Computed values

Compound  Symmetry  Case  Theory  Remark  Result
Ti2Fe  #139  -  rev-vdW-DF2  doubtful: it includes the strain energy of another functional's geometry  formation energy -0.29 eV per atom
ScInN2  Pmmm  neutral In vacancy (site 1 of 2), 24-atom cell, from the pure elements  MACE-MPA-0 (machine-learned potential)  -  formation energy 2.23 eV
L12 TaRh3  #221  (111) surface plane, d_slab = 6.7 Å  r2SCAN+SOC  -  surface energy 2.66 J/m²
HfNb2Mo8  #12  (100) surface plane, d_slab = 7.8 Å  vdW-DF3-opt1  -  computed band gap 0.00 eV